Computed values

Sr2VCl6 [P321, no. 150]; DFT (r2SCAN); shear elastic modulus: 10 GPa; E: 27 GPa
MnCo3B4 [Pm, no. 6]; DFT (r2SCAN); shear elastic modulus: 143 GPa; E: 363 GPa
Zr2Ir3Si5 [Ibam]; DFT (r2SCAN); shear elastic modulus: 80 GPa; E: 212 GPa
FeAl [P4/mmm, no. 123]; DFT (r2SCAN); shear elastic modulus: 57 GPa; E: 146 GPa [lab value: FeAl (B2, Pm-3m): Young's modulus 261 GPa]